Calculated properties

We ran r2SCAN on Rb2ZnCdOSe2 (Cm) and found that its average volume per atom is 25.7 Å³/atom. When orthorhombic ZrPbO4 (Cmmm) is calculated with PBEsol, the calculated direct band gap is 0.934 eV. We ran HSE06 on cubic VRuAgZn (F-43m) and found that its electronic density of states near the Fermi level (within about 0.2 eV) is 0.192 states/eV per atom, its DOS spin polarization near E_F is -38.94 % and its largest local magnetic moment (spin contribution) is 2.043 μB. When trigonal SbS (P-3m1) (+1.5% shear deformation between [11-20] and [0001]) is calculated with rVV10 (remark: without LO-TO splitting), the highest phonon wavenumber at q = 0 (without LO–TO splitting) is 256 cm-1. When Ga2AlPBi2 (I-4m2) is calculated with PET-MAD-S 1.6 (machine-learned potential), the elastic modulus C44 is 38.59 GPa, the polycrystalline Poisson's ratio ν (Hill average) is 0.258, the longitudinal acoustic velocity (polycrystalline average) is 3.831 km/s, the polycrystalline transverse sound velocity is 2.188 km/s and the Debye temperature Θ_D from the average sound velocity is 238.8 K. We ran LDA on monoclinic Au6Bi3Te2Se (Cm) and found that its average volume per atom is 23.5 Å³/atom. We ran PET-OMAD-S (machine-learned potential) on tetragonal TaNbRu6 (P4/mmm) and found that its average volume per atom is 14.3 Å³/atom. We ran PBEsol on tetragonal Ir3PtCu4 (P4/mmm) and found that its formation enthalpy is 0.19 eV atom⁻¹. When RbK4AuBi2 (R-3m) is calculated with PBEsol, the harmonic average of the effective mass of holes over crystal directions is 0.570 m0, the arithmetic mean of the Voigt and Reuss shear moduli is 4.73 GPa, the VRH Young's modulus is 12.86 GPa, the elastic modulus C11 is 29.55 GPa and the elastic modulus C12 is 12.30 GPa. We ran PET-MAD-S 1.6 (machine-learned potential) on orthorhombic Ge3Si (Pmma) (under biaxial strain of -1.5% in the (010) plane) and found that its softest optical mode frequency at q = 0 (negative if unstable) is 70.31 cm-1. We ran RPA@r²SCAN on monoclinic Zr2TiS3H3Br3 (Cm) and found that its formation enthalpy is -1.28 eV atom⁻¹. When monoclinic CdHgZn4Se2Te4 (C2) is calculated with TASK, the harmonic average of the effective mass of holes over crystal directions is 0.268 m0. We ran r2SCAN on hexagonal Ta5NbTe6 (P-62m) and found that its average volume per atom is 21.4 Å³/atom. When Ti2NbRhAl4 (Pmmm) is calculated with r2SCAN, the electronic density of states near the Fermi level (within about 0.2 eV) is 0.646 states/eV per atom. When orthorhombic PtPdNi2 (Cmmm) is calculated with r2SCAN, the average volume per atom is 13.0 Å³/atom. We ran AM05 on orthorhombic ZrNb3C4 (Pmmm) and found that its calculated bandgap is 0.00 eV. When rhombohedral V2IrC (R-3m) is calculated with LDA, the average volume per atom is 11.1 Å³/atom. When monoclinic AuP2 (P21/c) is calculated with HSE06, the calculated direct band gap is 0.758 eV. When tetragonal AgY2AsTe2 (I-4m2) is calculated with LDA, the CBM effective mass is 1.21 m0. When AgHg2InSe4 (Cm) is calculated with r2SCAN, the theoretical density is 6.777 g/cm3, the ⟨d_NN⟩ is 2.609 Å, the lattice parameter a is 15.89 Å, the length of lattice vector b is 4.325 Å, the c is 7.508 Å and the ∠(a, c) of the conventional cell is 116.8 °. When hexagonal YAlSi (P-62m) is calculated with PBEsol (remark: doubtful), the electron-phonon resistivity at 300 K is 82.2 μΩ-cm. We ran PBEsol on orthorhombic Y2ScInN4 (Pmmm) and found that its polycrystalline transverse sound velocity is 4.387 km/s and its Debye temperature Θ_D from the average sound velocity is 612.3 K. When SiO2 (Ibam) (-3.6% biaxial strain in the (010) plane, other dimensions held) is calculated with PBEsol, the E_strain is 9.701 meV atom⁻¹ and the direction-averaged in-plane stress σ_ip (positive for tension) is -3.479 GPa. When tetragonal VNi2Si2 (I4/mmm) is calculated with HSEsol, the electronic density of states near the Fermi level (within about 0.2 eV) is 0.212 states/eV per atom, the DOS spin polarization near E_F is -43.29 % and the largest local magnetic moment (spin contribution) is 1.229 μB. When tetragonal BaCaW2O8 (I-4m2) (constrained to the BaSrW2O8 lattice) is calculated with HSE06, the ⟨d_NN⟩ is 1.919 Å and the mean Ca-site bond distance (CN = 8) is 2.687 Å. We ran MACE-MPA-0 (machine-learned potential) on cubic MgLa3O (Pm-3m) and found that its average volume per atom is 26.5 Å³/atom. When hexagonal Ta4InGeN2 (P-6m2) is calculated with PBEsol, the electronic density of states near the Fermi level (within about 0.2 eV) is 0.413 states/eV per atom, the arithmetic mean of the Voigt and Reuss shear moduli is 86.05 GPa, the VRH Young's modulus is 226.6 GPa, the elastic modulus C11 is 281.6 GPa, the elastic modulus C12 is 148.6 GPa and the elastic modulus C13 is 171.8 GPa. When tetragonal ZnSiSb2 (I-42d) (under biaxial strain of -0.5% in the (100) plane) is calculated with PBEsol (remark: without LO-TO splitting), the highest phonon wavenumber at q = 0 (without LO–TO splitting) is 340 cm-1. We ran r2SCAN on tetragonal TiTa2Al4 (I4/mmm) (remark: doubtful: the average over energy may be far from the value at the Fermi level itself, and can even change the other way) and found that its electronic density of states near the Fermi level (within about 0.2 eV) is 0.366 states/eV per atom. When tetragonal Ta2VSi2 (P4/mbm) is calculated with r2SCAN, the ab-plane electron-phonon resistivity at 300 K is 43.50 μΩ-cm, the phonon-limited resistivity along the c axis at 300 K is 86.49 μΩ-cm, the electron-phonon coupling parameter is 0.562 and the 300 K electron mean free path is 3.070 nm. When tetragonal Mg2CuGaTe4 (I-42m) is calculated with PET-OMAD-S (machine-learned potential) (remark: without LO-TO splitting), the highest phonon wavenumber at q = 0 (without LO–TO splitting) is 269 cm-1. When tetragonal Pb2GaNbO6 (P4/mmm) is calculated with MACE-MPA-0 (machine-learned potential), the bulk modulus is 160 GPa.